Computed values

crystal  space group  system  theory  remark  result
Bi4As2S3  P-3m1  holes  HSE06 + spin-orbit coupling  -  thermoelectric power at 600 K and a carrier density of 1e+21 cm⁻³ 95 μV/K
CaZnSi  P63/mmc  holes  HSE06 + spin-orbit coupling  -  thermoelectric power at 600 K and a carrier density of 1e+20 cm⁻³ 9 μV/K
Ta₂FeS₆  Cm, monoclinic  p-type carriers  HSE06 + spin-orbit coupling  -  thermoelectric power at 600 K and a carrier density of 1e+18 cm⁻³ 709 μV/K; thermoelectric power at 600 K and a carrier density of 1e+19 cm⁻³ 511 μV/K; thermoelectric power at 600 K and a carrier density of 1e+20 cm⁻³ 313 μV/K; thermoelectric power at 600 K and a carrier density of 1e+21 cm⁻³ 132 μV/K
Sn₂TiBa₃O₉  P-3m1, trigonal  p-type carriers  HSE06 + spin-orbit coupling  -  thermoelectric power at 600 K and a carrier density of 1e+18 cm⁻³ 800 μV/K; thermoelectric power at 600 K and a carrier density of 1e+19 cm⁻³ 601 μV/K; thermoelectric power at 600 K and a carrier density of 1e+20 cm⁻³ 403 μV/K; thermoelectric power at 600 K and a carrier density of 1e+21 cm⁻³ 207 μV/K
19H-SiC  -  electron transport  HSE06 + spin-orbit coupling  -  thermoelectric power at 600 K and a carrier density of 1e+18 cm⁻³ -556 μV/K; thermoelectric power at 600 K and a carrier density of 1e+19 cm⁻³ -359 μV/K; thermoelectric power at 600 K and a carrier density of 1e+20 cm⁻³ -176 μV/K; thermoelectric power at 600 K and a carrier density of 1e+21 cm⁻³ -52 μV/K
Nb₂Ba₆O₁₁  P1, triclinic  electron transport  r2SCAN + spin-orbit coupling  -  thermoelectric power at 600 K and a carrier density of 1e+18 cm⁻³ -705 μV/K; thermoelectric power at 600 K and a carrier density of 1e+19 cm⁻³ -507 μV/K; thermoelectric power at 600 K and a carrier density of 1e+20 cm⁻³ -310 μV/K; thermoelectric power at 600 K and a carrier density of 1e+21 cm⁻³ -121 μV/K
double perovskite NbLuBa₂O₆  -  p-type carriers  HSE06 + spin-orbit coupling  -  thermoelectric power at 600 K and a carrier density of 1e+18 cm⁻³ 833 μV/K; thermoelectric power at 600 K and a carrier density of 1e+19 cm⁻³ 635 μV/K; thermoelectric power at 600 K and a carrier density of 1e+20 cm⁻³ 437 μV/K; thermoelectric power at 600 K and a carrier density of 1e+21 cm⁻³ 240 μV/K
trigonal GeSb₄Te₇  -  electron transport  HSE06 + spin-orbit coupling  -  thermoelectric power at 600 K and a carrier density of 1e+18 cm⁻³ -22 μV/K
Pt₄Ti₃Sb₄  I-42m, tetragonal  electron transport  HSE06 + spin-orbit coupling  -  thermoelectric power at 600 K and a carrier density of 1e+18 cm⁻³ -694 μV/K; thermoelectric power at 600 K and a carrier density of 1e+19 cm⁻³ -496 μV/K; thermoelectric power at 600 K and a carrier density of 1e+20 cm⁻³ -305 μV/K; thermoelectric power at 600 K and a carrier density of 1e+21 cm⁻³ -147 μV/K
rock-salt LuN  -  electron transport  HSE06 + spin-orbit coupling  -  thermoelectric power at 600 K and a carrier density of 1e+18 cm⁻³ -512 μV/K; thermoelectric power at 600 K and a carrier density of 1e+19 cm⁻³ -317 μV/K; thermoelectric power at 600 K and a carrier density of 1e+20 cm⁻³ -139 μV/K
Nd₂O₄  C2/m, monoclinic  electron transport  HSE  -  thermoelectric power at 600 K and a carrier density of 1e+21 cm⁻³ -94 μV/K
NiZr₂As₂  P6₃/mmc, hexagonal  p-type carriers  r2SCAN + spin-orbit coupling  The undoped crystal's own electrons and holes change the coefficient by 10 μV/K or more up to 10²¹ per cm³ at 300 K, up to 10²¹ at 600 K and up to 10²¹ at 900 K, and the second set's often at heavier doping and lower temperature too. Those values, of which some even have their sign reversed, hang on the overlap, and on giving electrons and holes the same relaxation time. r2SCAN can close a real gap. HSE06 gives these bands no gap  thermoelectric power at 600 K and a carrier density of 1e+21 cm⁻³ -6 μV/K
BiSb₃S₆  P2₁/m, monoclinic  electron transport  r2SCAN + spin-orbit coupling  The undoped crystal's own electrons and holes change the coefficient by 10 μV/K or more up to 10¹⁸ per cm³ at 900 K, and the second set's often at heavier doping and lower temperature too. Those values hang on the gap, and on giving electrons and holes the same relaxation time. r2SCAN usually makes a gap too narrow. HSE06 gives these bands a gap of 1.24 eV  thermoelectric power at 600 K and a carrier density of 1e+21 cm⁻³ -37 μV/K
Bi₄GeTe₇  P-3m1, trigonal  p-type carriers  HSE06 + spin-orbit coupling  -  thermoelectric power at 600 K and a carrier density of 1e+18 cm⁻³ 28 μV/K
In₄Cu₃Sr₈N₅  Immm, orthorhombic  electron transport  r2SCAN + spin-orbit coupling  The undoped crystal's own electrons and holes change the coefficient by 10 μV/K or more up to 10²¹ per cm³ at 300 K, up to 10²¹ at 600 K and up to 10²¹ at 900 K, and the second set's often at heavier doping and lower temperature too. Those values, of which some even have their sign reversed, hang on the overlap, and on giving electrons and holes the same relaxation time. r2SCAN can close a real gap  thermoelectric power at 600 K and a carrier density of 1e+18 cm⁻³ -4 μV/K; thermoelectric power at 600 K and a carrier density of 1e+19 cm⁻³ -4 μV/K; thermoelectric power at 600 K and a carrier density of 1e+20 cm⁻³ -5 μV/K
Pd₃SrO₄  Pm-3n, cubic  p-type carriers  HSE06 + spin-orbit coupling  -  thermoelectric power at 600 K and a carrier density of 1e+18 cm⁻³ -67 μV/K; thermoelectric power at 600 K and a carrier density of 1e+19 cm⁻³ 171 μV/K; thermoelectric power at 600 K and a carrier density of 1e+20 cm⁻³ 312 μV/K; thermoelectric power at 600 K and a carrier density of 1e+21 cm⁻³ 169 μV/K
Ba₄NaB₃N₆  Im-3m, cubic  electron transport  HSE06 + spin-orbit coupling  -  thermoelectric power at 600 K and a carrier density of 1e+18 cm⁻³ -525 μV/K; thermoelectric power at 600 K and a carrier density of 1e+19 cm⁻³ -334 μV/K; thermoelectric power at 600 K and a carrier density of 1e+20 cm⁻³ -189 μV/K; thermoelectric power at 600 K and a carrier density of 1e+21 cm⁻³ -99 μV/K
PrPt2  Fd-3m  holes  HSE  -  thermoelectric power at 600 K and a carrier density of 1e+18 cm⁻³ 16 μV/K; thermoelectric power at 600 K and a carrier density of 1e+19 cm⁻³ 16 μV/K; thermoelectric power at 600 K and a carrier density of 1e+20 cm⁻³ 16 μV/K; thermoelectric power at 600 K and a carrier density of 1e+21 cm⁻³ 22 μV/K
Zr3AlC2 MAX phase  P63/mmc  holes  HSE06 + spin-orbit coupling  -  thermoelectric power at 600 K and a carrier density of 1e+18 cm⁻³ 9 μV/K; thermoelectric power at 600 K and a carrier density of 1e+19 cm⁻³ 9 μV/K; thermoelectric power at 600 K and a carrier density of 1e+20 cm⁻³ 9 μV/K; thermoelectric power at 600 K and a carrier density of 1e+21 cm⁻³ 12 μV/K
ordered Ba₀.₂Sr₀.₈Te  I4/mmm, tetragonal  p-type carriers  HSE06 + spin-orbit coupling  -  thermoelectric power at 600 K and a carrier density of 1e+18 cm⁻³ 552 μV/K; thermoelectric power at 600 K and a carrier density of 1e+19 cm⁻³ 356 μV/K; thermoelectric power at 600 K and a carrier density of 1e+20 cm⁻³ 172 μV/K; thermoelectric power at 600 K and a carrier density of 1e+21 cm⁻³ 54 μV/K
CdCu₂SiSe₂S₂  Fmm2, orthorhombic  p-type carriers  HSE06 + spin-orbit coupling  -  thermoelectric power at 600 K and a carrier density of 1e+18 cm⁻³ 722 μV/K; thermoelectric power at 600 K and a carrier density of 1e+19 cm⁻³ 524 μV/K; thermoelectric power at 600 K and a carrier density of 1e+20 cm⁻³ 334 μV/K; thermoelectric power at 600 K and a carrier density of 1e+21 cm⁻³ 170 μV/K
quartz-type BAsO₄  P3₁21, trigonal  electron transport  HSE06 + spin-orbit coupling  -  thermoelectric power at 600 K and a carrier density of 1e+21 cm⁻³ -32 μV/K
NiMoP₂  P6₃/mmc, hexagonal  p-type carriers  r2SCAN + spin-orbit coupling  The undoped crystal's own electrons and holes change the coefficient by 10 μV/K or more up to 10²¹ per cm³ at 300 K, up to 10²¹ at 600 K and up to 10²¹ at 900 K, and the second set's often at heavier doping and lower temperature too. Those values, of which some even have their sign reversed, hang on the overlap, and on giving electrons and holes the same relaxation time. r2SCAN can close a real gap. HSE06 gives these bands no gap  thermoelectric power at 600 K and a carrier density of 1e+18 cm⁻³ -3 μV/K; thermoelectric power at 600 K and a carrier density of 1e+19 cm⁻³ -3 μV/K; thermoelectric power at 600 K and a carrier density of 1e+20 cm⁻³ -3 μV/K
BeCu₂SiS₄  I-42m, tetragonal  electron transport  HSE06 + spin-orbit coupling  -  thermoelectric power at 600 K and a carrier density of 1e+18 cm⁻³ -677 μV/K; thermoelectric power at 600 K and a carrier density of 1e+19 cm⁻³ -480 μV/K; thermoelectric power at 600 K and a carrier density of 1e+20 cm⁻³ -291 μV/K; thermoelectric power at 600 K and a carrier density of 1e+21 cm⁻³ -144 μV/K